{"formula": "Ni1 Th1", "case": "(100)-oriented film, thickness ≈ 14 Å, La substituted for the outermost Th", "xc": "DFT (LDA)", "work function Φ [eV]": 2.56}
{"formula": "Al1 Co1 Cu1", "sg": "I4mm", "xc": "PET-OMat-S (machine-learned potential)", "V/N [Å³/atom]": 11.9}